* Ba₂MnBr₆ (P2₁/c, monoclinic): r2SCAN+U+rVV10 electron DOS effective mass 2.3 m_0, CB effective density of states at room temperature 8.5e+19 cm^-3, gap to the next-higher conduction band in the same spin channel 0.19 eV, hole mass 40 m_0, hole DOS effective mass 16 m_0, effective density of states in the valence band at room temperature 1.6e+21 cm^-3
* KBi4F13 (I-4): r2SCAN electron DOS effective mass 4.6 m_0, CB effective density of states at room temperature 2.5e+20 cm^-3, CB1–CB2 separation 0.38 eV, hole mass 6.1 m_0, hole DOS effective mass 7.5 m_0, effective density of states in the valence band at room temperature 5.1e+20 cm^-3
* LuRhF₆ (Fm3̄m, cubic): r2SCAN electron DOS effective mass 12 m_0, CB effective density of states at room temperature 1e+21 cm^-3, CB1–CB2 separation 0.00 eV, hole mass 8.7 m_0, hole DOS effective mass 29 m_0, effective density of states in the valence band at room temperature 4e+21 cm^-3
* Rb2PaI5Br (I4mm): r2SCAN+rVV10 electron DOS effective mass 13 m_0, CB effective density of states at room temperature 1.2e+21 cm^-3, gap to the next-higher conduction band in the same spin channel 0.00 eV, hole DOS effective mass 20 m_0, effective density of states in the valence band at room temperature 2.3e+21 cm^-3, splitting between the top valence band and the next same-spin band 1.46 eV
* IrSeBr (P3m1, trigonal): r2SCAN+rVV10 electron DOS effective mass 1.6 m_0, CB effective density of states at room temperature 5.3e+19 cm^-3, CB1–CB2 separation 0.24 eV, hole mass 1.0 m_0, hole DOS effective mass 4.3 m_0, effective density of states in the valence band at room temperature 2.2e+20 cm^-3
* RaSbO₂Cl (Cmcm, orthorhombic): r2SCAN electron DOS effective mass 1.5 m_0, CB effective density of states at room temperature 4.6e+19 cm^-3, CB1–CB2 separation 1.13 eV, hole mass 3.5 m_0, hole DOS effective mass 6.1 m_0, effective density of states in the valence band at room temperature 3.8e+20 cm^-3
* MnFe3(PO4)4 (Pc): r2SCAN+U electron DOS effective mass 19 m_0, CB effective density of states at room temperature 2e+21 cm^-3, gap to the next-higher conduction band in the same spin channel 0.52 eV, hole mass 16 m_0, hole DOS effective mass 10 m_0, effective density of states in the valence band at room temperature 8.4e+20 cm^-3
* PaMnH₆ (R3̄m, rhombohedral): r2SCAN electron DOS effective mass 6.5 m_0, CB effective density of states at room temperature 4.1e+20 cm^-3, CB1–CB2 separation 0.69 eV, hole mass 2.4 m_0, hole DOS effective mass 7.9 m_0, effective density of states in the valence band at room temperature 5.6e+20 cm^-3
* ZrRuTe (F-43m): r2SCAN electron DOS effective mass 0.58 m_0, CB effective density of states at room temperature 1.1e+19 cm^-3, CB1–CB2 separation 0.52 eV, hole mass 0.76 m_0, hole DOS effective mass 3.2 m_0, effective density of states in the valence band at room temperature 1.4e+20 cm^-3
* K₂Np(BO₃)₂ (R3̄m, rhombohedral): r2SCAN electron DOS effective mass 16 m_0, CB effective density of states at room temperature 1.6e+21 cm^-3, gap to the next-higher conduction band in the same spin channel 0.11 eV, hole mass 24 m_0, hole DOS effective mass 23 m_0, effective density of states in the valence band at room temperature 2.7e+21 cm^-3
* Y2OTe2 (Ibam): r2SCAN+rVV10 electron DOS effective mass 0.43 m_0, CB effective density of states at room temperature 7.1e+18 cm^-3, CB1–CB2 separation 1.71 eV, hole mass 0.37 m_0, hole DOS effective mass 0.38 m_0, effective density of states in the valence band at room temperature 5.9e+18 cm^-3
* CsErCdSe₃ (Cmcm, orthorhombic): r2SCAN+rVV10 electron DOS effective mass 0.81 m_0, CB effective density of states at room temperature 1.8e+19 cm^-3, CB1–CB2 separation 0.13 eV, hole mass 0.75 m_0, hole DOS effective mass 1.1 m_0, effective density of states in the valence band at room temperature 3e+19 cm^-3
* K2MnNb6Cl18 (R-3): r2SCAN+U electron DOS effective mass 16 m_0, CB effective density of states at room temperature 1.5e+21 cm^-3, gap to the next-higher conduction band in the same spin channel 0.01 eV, energy separation to the opposite-spin conduction band minimum 0.00 eV, hole mass 9.3 m_0, hole DOS effective mass 5.5 m_0
* Rb₂CePmS₄ (P2/m, monoclinic): r2SCAN+rVV10 electron DOS effective mass 0.76 m_0, CB effective density of states at room temperature 1.7e+19 cm^-3, gap to the next-higher conduction band in the same spin channel 0.02 eV, energy separation to the opposite-spin conduction band minimum 0.06 eV, hole DOS effective mass 14 m_0, effective density of states in the valence band at room temperature 1.4e+21 cm^-3
* LiMn₂P₃O₁₀ (P2₁/m, monoclinic): r2SCAN+U electron DOS effective mass 0.51 m_0, CB effective density of states at room temperature 9.1e+18 cm^-3, gap to the next-higher conduction band in the same spin channel 0.62 eV, hole mass 47 m_0, hole DOS effective mass 24 m_0, effective density of states in the valence band at room temperature 2.9e+21 cm^-3
* NaTlZnCl₄ (P2₁/m, monoclinic): r2SCAN+rVV10 electron DOS effective mass 2.2 m_0, CB effective density of states at room temperature 8.2e+19 cm^-3, CB1–CB2 separation 0.00 eV, hole mass 1.2 m_0, hole DOS effective mass 2.1 m_0, effective density of states in the valence band at room temperature 7.7e+19 cm^-3